First-principles data

| crystal | symmetry | system | method | remark | result |
|---|---|---|---|---|---|
| PdAuIn | I4mm | -0.75% uniaxial strain along [001] | WC | - | electronic DOS in a window of about ±0.2 eV centered on the Fermi energy 0.369 states/eV per atom; average v_F 10.15 10⁵ m/s |
| CeSn | P63/mmc | - | WC | - | electronic DOS in a window of about ±0.2 eV centered on the Fermi energy 3.693 states/eV per atom; average v_F 0.653 10⁵ m/s |
| La4CuIn3 | P4/mmm | - | optPBE-vdW | - | electronic DOS in a window of about ±0.2 eV centered on the Fermi energy 0.950 states/eV per atom |
| AlBPSb | Pm | -3% (001) biaxial strain | r2SCAN meta-GGA | - | electronic DOS in a window of about ±0.2 eV centered on the Fermi energy 0.167 states/eV per atom; energy relative to the unstrained structure 17.59 meV/atom; ⟨σ_∥⟩ (tension positive) -4.510 GPa |
| Cs₂KTiF₆ | Fm3̄m | -2.25% (111) biaxial strain | MS-PBEl | doubtful: the cells may be in different spin or electronic states, so their differences needn't come from the stated change | electronic DOS in a window of about ±0.2 eV centered on the Fermi energy 0.559 states/eV per atom |
| A15 trivanadium silicide | Pm3̄n | +1.5% axial strain in the [111] direction | LAK | - | electronic DOS in a window of about ±0.2 eV centered on the Fermi energy 1.339 states/eV per atom |
| Co₂Ag₃Cu₃ | Amm2 | shear strain of +3% between the [010] and [001] directions | r2SCAN meta-GGA | - | electronic DOS in a window of about ±0.2 eV centered on the Fermi energy 0.425 states/eV per atom; spin polarization around the Fermi energy -35.15 %; largest local magnetic moment (spin contribution) 1.873 Bohr magnetons; energy relative to the unstrained structure 3.079 meV/atom; τ 2.333 GPa |
| B19 WIr | Pmma | +2.4% uniaxial strain along [001], other dimensions held | DFT (PBEsol) | - | electronic DOS in a window of about ±0.2 eV centered on the Fermi energy 0.667 states/eV per atom; energy relative to the unstrained structure 15.86 meV/atom; uniaxial normal stress (compression negative) 13.82 GPa |
| NbMo₂CrN₂ | P4mm | +2% (001) biaxial strain | DFT (PBEsol) | - | electronic DOS in a window of about ±0.2 eV centered on the Fermi energy 0.422 states/eV per atom; spin polarization around the Fermi energy 6.47 %; largest local magnetic moment (spin contribution) 2.156 Bohr magnetons; magnetocrystalline anisotropy energy E_MCA (positive favors an easy axis) 0.041 meV/atom; K_u 0.548 MJ/m³; element-resolved orbital moment for the most magnetic element -0.045 Bohr magnetons |
| CaZnSi | P6₃/mmc | - | DFT-LDA | - | electronic DOS in a window of about ±0.2 eV centered on the Fermi energy 0.268 states/eV per atom |
| RuNi₃Ag₃Al | R3m | - | optPBE-vdW | - | electronic DOS in a window of about ±0.2 eV centered on the Fermi energy 0.826 states/eV per atom; spin polarization around the Fermi energy -18.86 %; largest local magnetic moment (spin contribution) 1.102 Bohr magnetons |
| Ru₃Pt₂NiAl₂ | P4/mmm | - | vdW-DF2 | - | electronic DOS in a window of about ±0.2 eV centered on the Fermi energy 0.938 states/eV per atom |
| La5SbBi4 | I4/m | -1% uniaxial strain along [001] | DFT (PBEsol) | - | electronic DOS in a window of about ±0.2 eV centered on the Fermi energy 0.149 states/eV per atom; energy relative to the unstrained structure 1.523 meV/atom; uniaxial normal stress (compression negative) -1.409 GPa |
| HfZrCo₂Ni₂Zn₂ | P4̄m2 | - | HISS | - | electronic DOS in a window of about ±0.2 eV centered on the Fermi energy 0.425 states/eV per atom |
| Sn₂Cd₃Te₅ | R3̄m | with the lattice vectors of Sn₂Ge₃Te₅ | DFT (PBEsol) | - | electronic DOS in a window of about ±0.2 eV centered on the Fermi energy 0.224 states/eV per atom |
| Zr6CuTe2 | P-62m | - | HSE06 hybrid DFT | - | electronic DOS in a window of about ±0.2 eV centered on the Fermi energy 0.376 states/eV per atom |
| PrAgAl3 | I4mm | - | HSEsol | - | electronic DOS in a window of about ±0.2 eV centered on the Fermi energy 0.224 states/eV per atom; spin polarization around the Fermi energy -3.59 %; largest local magnetic moment (spin contribution) 2.027 Bohr magnetons |
| CrCo2Ge | P4/mmm | -1.6% biaxial strain in the (110) plane | r2SCAN meta-GGA | - | electronic DOS in a window of about ±0.2 eV centered on the Fermi energy 0.420 states/eV per atom; average v_F 2.980 10⁵ m/s; spin polarization around the Fermi energy 88.50 %; largest local magnetic moment (spin contribution) 2.305 Bohr magnetons; energy relative to the unstrained structure 5.401 meV/atom; ⟨σ_∥⟩ (tension positive) -4.524 GPa |
| Li₂NbF₆ | P312 | - | SCAN | - | electronic DOS in a window of about ±0.2 eV centered on the Fermi energy 0.818 states/eV per atom |
| PtAgCu₂ | Pmm2 | - | DFT (PBEsol) | - | electronic DOS in a window of about ±0.2 eV centered on the Fermi energy 0.360 states/eV per atom |
| Ba₂Ag₄Sn₃P | P4̄m2 | shear strain of +1.5% between the [110] and [001] directions | GAM | - | electronic DOS in a window of about ±0.2 eV centered on the Fermi energy 0.466 states/eV per atom |
| U₂Ni₂In | P4/mbm | +2.4% equibiaxial strain in (001), other strain components zero | r2SCAN meta-GGA | - | electronic DOS in a window of about ±0.2 eV centered on the Fermi energy 1.819 states/eV per atom; spin polarization around the Fermi energy 60.83 %; largest local magnetic moment (spin contribution) 1.963 Bohr magnetons |
| Ta₂Ru₄CuNi | P4/mmm | - | r2SCAN meta-GGA | - | electronic DOS in a window of about ±0.2 eV centered on the Fermi energy 0.718 states/eV per atom |
| Li₃GaTe₄ | I4̄2m | - | vdW-DF-cx | - | electronic DOS in a window of about ±0.2 eV centered on the Fermi energy 0.478 states/eV per atom |